Formula  Case  Functional  Remark  Result
4H-CSi  vanadium substitutional on Si complexed with a Mg substitutional on Si, 4H polytype, charge 0, spin 1/2, on the hexagonal site of Si and the quasi-cubic site of Si, about C1 symmetry, nucleus: V with 4 C at 1.82 to 1.94 Å, part of the defect, 4.98 Å from the atom with the most spin  HSE06 hybrid DFT  -  Voronoi spin population of the atom 0.001 electrons; atomic d spin population ρ$_d$ (PAW sphere) 0.001 electrons
gaseous HNCO  name: isocyanic acid  G0W0@ωB97X-D3(BJ)//ωB97X-D3(BJ)  -  vertical ionization energy from occupied level 1 (counted from the HOMO, degenerate levels as one) 11.8 eV; vertical ionization energy from occupied level 2 (counted from the HOMO, degenerate levels as one) 12.5 eV; vertical ionization energy from occupied level 3 (counted from the HOMO, degenerate levels as one) 16.4 eV; vertical ionization energy from occupied level 4 (counted from the HOMO, degenerate levels as one) 17.8 eV
non-crystalline In-Zn oxide of metal composition In:Zn = 1:2  O atom (of a hydroxyl; neighbours Zn at 2.04 Å (which has 4 O), In at 2.17 Å (6 O), In at 2.24 Å (5 O); H at 0.979 Å; 0.98 Å from the defect) at interstitial H (charge +1; as a hydroxyl; nearest metals Zn at 2.5 Å, In at 2.5 Å, In at 2.7 Å, In at 2.7 Å and In at 2.8 Å)  LAK with a full core hole on r2SCAN geometries  such values missed their lab check; a learned potential made the glass  E$_{onset}$(with defect) − E$_{onset}$(without defect) for the same atom's O K-edge absorption 2.20 eV; change in oxygen K-edge X-ray absorption centroid energy from that of the same atom without the defect 1.09 eV
bare α-Al2O3(1-102)  ordered monolayer of the carboxylic acid C13H26O2 (R-COOH → RCOO* + H*, R = dodecyl, H* on a surface anion), 2.74 molecules per nm², 2 per cell  rev-vdW-DF2  this kind of calculation missed its lab check  height of the monolayer's topmost atom above that of the uncoated surface, excluding hydrogen atoms 9.6 Å
organosilicate glass (SiCOH) with one methyl group to each Si (modelled as Si22C22O33H66)  reaction Si-CH3 + CH3OH → Si-OCH3 + CH4 of one molecule with one Si-CH3 bond, at one 1.84 Å bond picked for a low transition state, with the attacked Si bonded to 3 O and 1 C, and the leaving C to 3 H and 1 Si at angles of 111°, 111° and 112° to the bond  r2SCAN+rVV10  not checked against measurements; the glass is a bond-switching model  insertion energy of the intact molecule from the gas phase to a site beside the bond in the empty glass -0.57 eV
CHCHCHCHCC(a) → CCHCHCHCC(a) + H(a) on the Rh(100) facet  -  optB88-vdW//rev-vdW-DF2  the same calculation in rev-vdW-DF2 missed its lab check  intrinsic activation energy of the surface step, from the adsorbed reactant 0.76 eV
amorphous Ga-Zn oxide (Ga:Zn = 1:1)  O atom (bonded to 1 Ga and 3 Zn at 1.80 to 2.22 Å), defect-free, quenched sample 5  LAK on r2SCAN geometries  such values missed their lab check; a learned potential made the glass  ¹⁷O NMR quadrupolar coupling parameter C_Q -2.93 MHz
GaAlAs2 (P-4m2) with Be on 6.25% of the Al sites (6.8×10²⁰ cm⁻³)  ordered alloy, periodic array of neutral dopants, at the undoped r2SCAN lattice, no spin-orbit coupling  HSE06 on r2SCAN geometries  not checked against measurements  doping-induced valence band edge shift (aligned at the host cores) 0.104 eV; retained spectral weight at the valence band maximum (VBM) 99 %; VBM weight on Be 0.7 %; doping-induced conduction band edge shift (aligned at the host cores) 0.040 eV; unfolded spectral weight of the conduction band minimum 100 %; Be character of the CBM 0.3 %